Simulation summary

Compound & Symmetry & Theory & Result \\
\hline
cubic Pu₂AgS₄ & Fd3̄m, #227 & r2SCAN+rVV10 & Bader volume averaged over Ag sites 24.2 Å3; Bader volume averaged over Pu sites 19.4 Å3; Bader volume averaged over S sites 29.3 Å3 \\
C4H14CoN2O6P2 & C2/c & r2SCAN+rVV10 & Bader volume averaged over N sites 11.0 Å3; Bader volume averaged over H sites 5.8 Å3; Bader volume averaged over Co sites 11.9 Å3; Bader volume averaged over C sites 7.9 Å3; Bader volume averaged over P sites 3.7 Å3; Bader volume averaged over O sites 18.1 Å3 \\